- single Ca atom on S-deficient freestanding monolayer 1T-TiS2, one S atom removed from the top surface: RPBE on r2SCAN+rVV10 geometries (remark: the same calculation in r2SCAN+rVV10 missed its lab check) E_ads at the most favorable site, referenced to the isolated atom, positive for binding 3.87 eV, energy at the penetration transition state, referenced to the free atom -1.30 eV, energy relative to an adatom on the pristine sheet at its deepest site 0.26 eV, transition-state energy of through-layer migration, adatom on the pristine layer as reference 2.83 eV
- hydroxylated anatase TiO2(001) surface (4.7 terminal OH/nm²), I atom (bonded to Hf) of intact adsorbed HfI4, coverage 0.78 per nm²: PBEsol ΔSCF on r2SCAN+rVV10 geometries (remark: its lab check passed, but had no case like this; the real surface's full reconstruction is left out) I 3d5/2 core ionization energy (relative to the vacuum level of the surface with no adsorbate, calibrated using one experimental peak) 624.52 eV
- the reaction H2* → 2 H* on Si-terminated PtSi(011) (axes b < a < c) precovered with 5.1 CH3 per nm², 1.58 nm² cell: harmonic transition-state theory on optB88-vdW//rev-vdW-DF2 (remark: the same calculation in rev-vdW-DF2 missed its lab check on clean surfaces' barriers) log10 of the forward rate constant in s⁻¹ at 200 °C 1.1, log10 of the forward rate constant in s⁻¹ at 300 °C 2.6, log10 of the forward rate constant in s⁻¹ at 400 °C 3.6, base-10 logarithm of the per-site reverse rate constant in s⁻¹ at 300 °C and unit coverages 7.8, log10 of the unblocked reaction probability per gas-surface encounter at 300 °C (no blocking by the layer) -9.0
- amorphous Si3N4 surface terminated with 4.3 NH2 and 4.3 NH per nm², etch step (*N)2(*NH)Si(NH2) + HF(g) → (*N)2(*NH)SiF + NH3(g) (HF replacing NH2, with a neighbouring group of the surface as the proton's relay), at the Si that starts bonded to N at 1.71, N at 1.71, N at 1.81 and N at 1.85 Å, whose 1.71 Å bond breaks, 1.16 nm² cell: r2SCAN+rVV10 (remark: not checked against measurements; a proton is already shared or passed in the adsorbed state; one patch of a glass that a learned potential made; one site of one small amorphous model; the surface is metastable, as it has a lower form) energy change on adsorption of the intact reactant (negative if bound) -0.93 eV
- otherwise H-covered Si(001)-2×1, reaction In(CH3)3(g) → In(CH3)2* + CH3* (dissociative adsorption) at the two atoms of one dimer (bare Si and bare Si), 2.36 nm² cell: r2SCAN+rVV10 (remark: not checked against measurements) energy change on reactant adsorption (adsorbed minus separated) -0.89 eV, energy change on forming the product from the separated reactants -3.26 eV
- molybdenum mononitride (MoN) (Pnma), vacancy-mediated yttrium diffusion, on Mo's site, paired with a vacancy of Mo, axes b < c < a: DFT (r2SCAN) (remark: not checked against measurements; the perfect host can distort, which makes this less sure; a structure wasn't relaxed in its final electronic state) E_b(solute–vacancy), with E_b > 0 for attraction 1.02 eV
- CH3N(CH3)CH2CH2NCH2 adsorbed on Al-terminated Ni2Al3(10-11): detailed balance with unit sticking on r2SCAN+rVV10//rev-vdW-DF2 (remark: the same calculation in rev-vdW-DF2 missed its lab check on binding energies) desorption rate constant at 200 °C, log10(k/s⁻¹) -14.7, desorption rate constant at 300 °C, log10(k/s⁻¹) -8.6, desorption rate constant at 400 °C, log10(k/s⁻¹) -4.4
- bare Au(111) surface, ordered monolayer of the carboxylic acid C7H6O2 (R-COOH → RCOO* + ½ H2, R = phenyl), 3.43 molecules per nm², 1 per cell: optB88-vdW on rev-vdW-DF2 geometries (remark: this kind of calculation missed its lab check; such changes were mostly too negative; noisy by about 0.05 eV; without the herringbone reconstruction) work function shift ΔΦ on coating -0.96 eV
- the aqueous cleavage of the Si-Si bond of SiH3-SiH3 (a cluster model of silicon) by F⁻, 6 further explicit waters, etchant at 1 mol/L, associative path: DLPNO-CCSD(T)/CBS//B3LYP-D4 plus ωB97M-V/SMD solvation (remark: this method missed its lab check; in ωB97M-V/SMD it lies below a neighboring minimum, so is no barrier from that side) Gibbs free energy of the fourth transition state (H transfer) relative to the separated reactants at 25 °C 85.1 kJ/mol
- Ni(acac)2 adsorbed on Ni/Si-terminated NiSi(111) precovered with 7.8 Ni per nm², 1.54 nm² cell, acac: acetylacetonate: r2SCAN+rVV10//rev-vdW-DF2 (remark: the same calculation in rev-vdW-DF2 missed its lab check on clean surfaces) adsorption energy (negative values indicate binding) -3.37 eV, ΔΔE_ads vs. clean surface (positive = weaker binding) -0.51 eV
- hexagonal La2O3 (P-3m1), N on O's site next to a vacancy of La, charge -3, spin 1/2, on the O site with 6 La at a mean 2.73 Å, about C1 symmetry, nucleus: O with 4 La at 2.36 to 2.44 Å, 4.72 Å from the atom with the most spin: hybrid DFT (HSE06) isotropic ¹⁷O hyperfine constant A_iso -9.63 MHz, anisotropic ¹⁷O hyperfine coupling constant b (A∥ = a + 2b) -3.33 MHz, oxygen-17 quadrupole coupling constant (QCC) -0.36 MHz, η_EFG 0.72, net unpaired spin inside the atomic Voronoi polyhedron 0.020 electrons, s-orbital spin population in the atom's PAW sphere 0.001 electrons
- In-Ga-Zn oxide (amorphous, 1:2:1 metal atomic ratio), O atom (bonded to 3 Ga; 3.23 Å from the defect) at an O vacancy (charge 0; the missing O was bonded to 2 Ga and 1 Zn; nearest metals Zn at 1.6 Å, Ga at 1.7 Å, Ga at 2.3 Å, Ga at 2.8 Å and Zn at 3.7 Å): LAK on r2SCAN geometries (remark: such values missed their lab check; a learned potential made the glass) ¹⁷O quadrupolar coupling constant C_Q 3.46 MHz